First-principles data

GeSO (Cm) by MACE-MPA-0 (machine-learned potential) (remark: doubtful: it includes the strain energy of another functional's geometry) => enthalpy of mixing ΔH_mix from the P63mc end members GeS2 and GeO2 66.62 meV per atom